Formula  Symmetry  System  Theory  Remark  Result
InN  #186  Tl on In's site at the I1 stacking fault on (0001), charge 0  r²SCAN  not checked against measurements  ΔE_seg (site adjacent to the fault plane, nearest position, negative = segregation favored) -0.016 eV; segregation energy at the lowest-energy site near the fault (negative = bound) -0.027 eV; change in fault energy per 1% of sites, estimated for a dilute random solid solution -0.4 mJ/m²
Nb  #229  Ta on Nb's site at the coherent twin boundary on (112), after sliding sideways from the ideal structure  PBEsol on r²SCAN geometries  not checked against measurements  ΔE_seg (site adjacent to the fault plane, nearest position, negative = segregation favored) -0.025 eV
Ni-terminated δ-Ni2Si(100) with B substituted for one Si atom 0.6 Å below the surface  -  axes b < a < c  rev-vdW-DF2  this method missed its lab check on pure metals  E_seg (vs. equivalent site 3.5 Å deep, negative when this site is preferred) 0.29 eV
Ge  #227  interstitial Na at the extrinsic stacking fault on (111), charge +1  HSE06 on r²SCAN geometries (VASP)  not checked against measurements  E_seg at the lowest-energy site in or beside the fault (negative means bound) -0.539 eV
Si  #227  C on Si's site at the intrinsic stacking fault on (111), charge 0  PBEsol on rescaled r²SCAN geometries (VASP)  not checked against measurements  ΔE_seg (site adjacent to the fault plane, nearest position, negative = segregation favored) 0.040 eV; segregation energy at the lowest-energy site near the fault (negative = bound) -0.001 eV
CdS  #186  Mn on Cd's site at the I2 stacking fault on (0001), charge 0  HSE06 on r²SCAN geometries  not checked against measurements  ΔE_seg (site adjacent to the fault plane, nearest position, negative = segregation favored) 0.007 eV; segregation energy at the lowest-energy site near the fault (negative = bound) 0.002 eV
ZnO  #186  Cu on Zn's site at the I2 stacking fault on (0001), charge -1  PBEsol on r²SCAN geometries  not checked against measurements; the charge may not stay on the guest  dopant segregation energy at the site closest to the fault plane, taken from the side of the polar fault with the lower dopant energy, negative values meaning segregation is favored 0.030 eV; dopant segregation energy at the most favorable site near the fault, taken from the side of the polar fault with the lower dopant energy, negative values meaning segregation is favored 0.013 eV
C_Ni defect 0.7 Å beneath the Si-terminated (111) surface of NiSi2  -  C relaxes off the site  r²SCAN+rVV10 on rescaled rev-vdW-DF2 geometries  the same calculation in rev-vdW-DF2 missed its lab check on pure metals; reference state: a whole plane shifted sideways, so it may depend on the slab's size  E_seg (vs. equivalent site 3.8 Å deep, negative when this site is preferred) -0.36 eV
Pt  #225  Os on Pt's site at the intrinsic stacking fault on (111)  r²SCAN  not checked against measurements  ΔE_seg (site adjacent to the fault plane, nearest position, negative = segregation favored) 0.009 eV; segregation energy at the lowest-energy site near the fault (negative = bound) -0.028 eV
W  #229  Sb on W's site at the top of the slip by 1/2[1-11] on (110)  RPBE on r²SCAN geometries  not checked against measurements  ΔE_seg (site adjacent to the fault plane, nearest position, negative = segregation favored) -1.084 eV
AlN  #186  Ti on Al's site at the inversion domain boundary of the type IDB* on (10-10), charge +1  PBEsol on r²SCAN geometries  not checked against measurements  ΔE_seg (site adjacent to the fault plane, nearest position, negative = segregation favored) -0.041 eV; segregation energy at the lowest-energy site near the fault (negative = bound) -0.073 eV
MoSi2  #139  Sn on Si's site at the stacking fault on (110), with a shift of 1/4[1-11]  PBEsol on r²SCAN geometries  not checked against measurements  ΔE_seg (site adjacent to the fault plane, nearest position, negative = segregation favored) 0.140 eV; segregation energy at the lowest-energy site near the fault (negative = bound) -0.013 eV